Computed values

At the PBEsol level, β′-CuZn shows a mass density of 8.690 g/cm^3, an average nearest-neighbor distance of 2.520 Å, a unit-cell edge length a of 2.910 Å and an average Cu-site bond length (8 nearest neighbors) of 2.520 Å. As measured, it has a density of 8.32 g/cm³ (zhanghengite, calculated from X-ray cell) and a = 2.94 Å (β-brass, CsCl type, 298 K). At the PBE+D3(BJ) level, Ge2SSe3 in P3m1 shows a single-crystal elastic constant C44 of 10.55 GPa. At the PET-OMAD-S (machine-learned potential) level, LuMgAlC2 in P-4m2 shows a mean atomic volume of 14.8 Å³/atom. According to MACE-MPA-0 (machine-learned potential), CaCdAlSi2 (calcium cadmium aluminum silicide) in P3m1 has a formation energy of -0.15 eV/atom. According to PBEsol, FeCoPtNi intermetallic in Pmmm (biaxially strained by +0.8% in the (010) plane) has a density of states N(E) averaged over approximately EF ± 0.2 eV of 0.733 states/eV per atom, a mean magnitude of the group velocity on the Fermi surface of 3.621 10⁵ m/s, a spin polarisation in the vicinity of the Fermi level of -41.41 %, a largest atomic spin magnetic moment of 2.853 μ_B, a strain energy Es of 1.275 meV/atom and an avg. in-plane stress (+ = tension) of 2.150 GPa. According to r2SCAN, NiAs-type TiTe in P63/mmc has a density of states N(E) averaged over approximately EF ± 0.2 eV of 0.744 states/eV per atom and a mean magnitude of the group velocity on the Fermi surface of 2.102 10⁵ m/s. According to PBE, PtPdCo2Si4 (platinum palladium cobalt silicide) in Pm (-2% uniaxial deformation along [010]) has a first-shell Pt bond distance (max.) of 2.924 Å and an average strain perpendicular to the loading direction of 0.777 %. At the GW (G0W0 from LDA) level, LiBeP (lithium beryllium phosphide) in P4/nmm (biaxially strained by +0.5% in the (001) plane) shows a calculated direct band gap of 2.462 eV. According to r²SCAN+rVV10, YAl4N5 (yttrium aluminum nitride) in I4/m has a calculated direct band gap of 3.326 eV. At the PBE level, Cs3Bi2 intermetallic in C2/c shows a density of states N(E) averaged over approximately EF ± 0.2 eV of 1.180 states/eV per atom. At the PBEsol level, F6NaSb in Fm-3m (+1.6% strain along the [110] axis, no transverse cell relaxation) shows an average nearest-neighbor distance of 1.959 Å, a shortest F nearest-neighbour distance of 1.910 Å and a first-shell F bond distance (max.) of 1.910 Å. According to MACE-MPA-0 (machine-learned potential), KRbO8I2 in R-3m has a mean atomic volume of 23.9 Å³/atom. At the LDA level, GeN8Si5 in Pm ((010)-plane biaxial strain: +3%, cell clamped out of plane) shows a calculated direct band gap of 3.425 eV. According to PET-OMat-S (machine-learned potential), BaSrTi2O6 in Amm2 (+4.5% biaxial strain in the (001) plane, other dimensions held) has a strain energy Es of 47.53 meV/atom and an avg. in-plane stress (+ = tension) of 11.49 GPa. At the HSE06@PBE level, Ga5AlP6 (gallium aluminum phosphide) in P3m1 ([0001]–[1-100] shear strain: +2.25%) shows a calculated direct band gap of 2.505 eV. At the PBE level, In2GaAlSb4 (indium gallium aluminum antimonide) in P-42m shows a lowest optical-branch frequency at the BZ center (negative for an imaginary mode) of 38.00 cm^-1.